First-principles data

According to vdW-DF-cx, pyrochlore Cd2Re2O7 has a formation energy per atom of -1.4 eV/atom.